| Compound | Space group | Method | Remark | Result |
|---|---|---|---|---|
| VCu3Te2S2 | #35 | DFT-r2SCAN | - | electronic permittivity 8.73; ionic permittivity 0.50; refractive index 2.95; birefringence 0.301; reflectance below the gap 0.244; electronic polarisability 30.9 Å³ per formula unit |
| BiAs2S4 | #1 | r2SCAN and r2SCAN+rVV10 | - | electronic permittivity 9.54; ionic permittivity 16.9; refractive index 3.09; birefringence 0.394; reflectance below the gap 0.261; electronic polarisability 30.5 Å³ per formula unit |
| Ba3CoMn2O9 | C2/m | r2SCAN+U and PBEsol+U | - | electronic permittivity 6.54; ionic permittivity 14.4; refractive index 2.56; birefringence 0.449; reflectance below the gap 0.192; electronic polarisability 29.9 Å³ per formula unit |
| BaGeB2S6 | #1 | DFT-HSE06 | - | electronic permittivity 5.48; refractive index 2.34; birefringence 0.107; reflectance below the gap 0.161; electronic polarisability 28.4 Å³ per formula unit |
| gadolinium sesquichloride (Gd2Cl3) | #12 | r2SCAN+rVV10 and HSE06 | - | electronic permittivity 6.43; ionic permittivity 3.28; refractive index 2.54; birefringence 0.628; reflectance below the gap 0.189; electronic polarisability 20.4 Å³ per formula unit |
| In2CaBa2O6 | #139 | DFT-r2SCAN | - | electronic permittivity 4.13; ionic permittivity 18.1; refractive index 2.03; birefringence 0.061; reflectance below the gap 0.116; electronic polarisability 21.4 Å³ per formula unit |
| NbAgTeO6 | #163 | DFT-r2SCAN | has imaginary modes | electronic permittivity 4.75; refractive index 2.18; birefringence 0.357; reflectance below the gap 0.138; electronic polarisability 16.3 Å³ per formula unit; highest polar longitudinal frequency 698 cm-1 |
| AgCu2PS4 | I-42m | DFT-r2SCAN | - | electronic permittivity 8.01; ionic permittivity 1.96; refractive index 2.83; birefringence 0.003; reflectance below the gap 0.228; electronic polarisability 24.6 Å³ per formula unit |